DFT results

Task: estimate the r²SCAN result for Zn substituting for Rh at the Σ3 (111)[1-10] symmetric tilt grain boundary in CsCl-type RhAl (substituting on the most compressed Rh site, one solute atom per 0.61 nm²) (remark: not checked against measurements; the solute relaxes over 1 Å off that site).
Answer: impurity segregation energy with respect to a substitutional lattice site in bulk RhAl (negative if bound) -1.32 eV